Simulation summary

[PBE+D3(BJ)] SrZn₃O₄ (strontium zinc oxide) (space group R-3m, no. 166): calculated direct gap Eg,dir = 1.604 eV